Q: What does MACE-MPA-0+D3(BJ) (machine-learned potential) give for NbLuO$_{4}$ (space group I4$_{1}$/amd, No. 141)?
A: The lowest optical phonon at the zone centre (negative if imaginary) is 48.31 cm⁻¹.